DFT results

formula & symmetry & case & method & remark & work function [eV] & experimental value \\
\hline
InPt₂Sc₂ & P4/mbm, tetragonal & (1 0 1) slab, 12.1-Å-thick slab & LDA & - & 3.44 & - \\
Ca3NiAl3Si2 & P-62m & (10-10) surface, 5.9 Å film & PBEsol & - & 3.37 & - \\
Mn & P6₃/mmc, hexagonal & (0001) slab, 15.9-Å-thick slab & LDA & - & 5.36 & Mn (I-43m): work function = 3.76 eV (photoelectric) \\
CoMoAs2 & P63/mmc & (10-10) surface, 5.9 Å film & PBEsol & - & 4.79 & - \\
Sn₂Pt₄YCa & P-6m2, hexagonal & (11-20) slab, 11.3-Å-thick slab & rev-vdW-DF2 & - & 4.12 & - \\
Ba₆O₅F & C2/m, monoclinic & (0 1 0) slab, 5.8-Å-thick slab & PBEsol & doubtful & 1.79 & - \\
Rh₃GeBi₂ & Cmc2₁, orthorhombic & (1 0 0) slab, 17.4-Å-thick slab & r2SCAN & - & 4.33 & - \\
ordered Zr₀.₅Ti₀.₅Si₂ & P-1, triclinic & (0 1 0) slab, 15.1-Å-thick slab & PBEsol & - & 3.85 & - \\
LaBa₈ & I4/mmm, tetragonal & (1 0 0) slab, 12.6-Å-thick slab & r2SCAN & - & 2.35 & - \\
CrZrGe & P-62m, hexagonal & (10-10) slab, 11.7-Å-thick slab & HSE06 & doubtful & 3.70 & - \\
Al₂IrTi & I-4m2, tetragonal & (1 0 0) slab, 9.7-Å-thick slab & r²SCAN+SOC & - & 4.39 & - \\
GaCoIrSc & F-43m, cubic & (1 1 0) slab, 12.9-Å-thick slab & r2SCAN & doubtful: the cells may be in different spin or electronic states, so their differences needn't come from the stated change & 4.26 & - \\
Pt₂Hf₃Sc & Pmc2₁, orthorhombic & (0 1 0) slab, 8.1-Å-thick slab & MS0 & - & 3.60 & - \\
Ir₃ZrY₂ & P6₃/mmc, hexagonal & (10-10) slab, 4.9-Å-thick slab & LDA & - & 2.86 & - \\
SrRhGe3 & I4mm & (100) surface, 6.6 Å film & r²SCAN+SOC & - & 3.77 & - \\
Sc₂C & P-3m1, trigonal & (10-10) slab, 8.5-Å-thick slab & r2SCAN & - & 2.81 & - \\
VTa₃Hf₂C₆ & C2/m, monoclinic & (1 0 0) slab, 4.7-Å-thick slab & r²SCAN+SOC & - & 3.65 & - \\
Ca2LaCu4Ga2 & C2/m & (110) surface, 7.8 Å film & r²SCAN+SOC & - & 3.18 & - \\
CuTiHf & P4/nmm, tetragonal & (1 1 0) slab, 10.8-Å-thick slab & HSE06 & - & 3.92 & - \\
ordered W₀.₅Mo₀.₅ & P4/nmm, tetragonal & (1 0 0) slab, 4.4-Å-thick slab & r²SCAN+SOC & - & 4.53 & - \\
TiNbMo & P3m1 & (11-20) surface, 11.2 Å film & rVV10 & - & 4.69 & - \\
InScSr & - & (100) surface slab, thickness ≈ 7 Å, indices referred to the ordered cell, Sn substituted for the outermost In & PBEsol & - & 3.23 & - \\
Ni₂PtCo₂ & - & (001) surface slab, ~8 Å slab cut parallel to {110} of the tetragonal parent structure, with Mn occupying the outermost Co sites & HSE06 & - & 3.22 & - \\
IrTaSr & P4/nmm, tetragonal & (1 0 0) slab, 6.8-Å-thick slab & MVS & - & 3.26 & - \\